Task: estimate the DFT (LDA) result for Pb2SnSiGe4 [Amm2, #38] (+0.75% biaxial strain in the (010) plane).
Answer: volume 26.7 Å³ per atom

Task: estimate the AM05 result for Zr3HfO8 [Pm-3m, #221].
Answer: volume 10.8 Å³ per atom

Q: What does DFT-PBEsol give for Ge3Si3N8 [P3, #143] (+2% biaxial strain in the (11-20) plane)?
A: The volume is 11.9 Å³ per atom.

Q: What does PW91 give for GaInP2 [P3m1, #156]?
A: The volume is 24.0 Å³ per atom.